DFT results

Compound	Space group	Functional	Result
KCu5S4	P-4m2	r2SCAN	volumetric mass density 4.66 g/cm³; energy relative to competing phases 5 meV atom⁻¹; cohesion energy 3.69 eV/atom; electronic DOS g(EF) 0.57 per eV per atom
ordered Sr0.5Ca0.5SiN2	Pc	r2SCAN	volumetric mass density 3.78 g/cm³; energy relative to competing phases 15 meV atom⁻¹; cohesion energy 5.44 eV/atom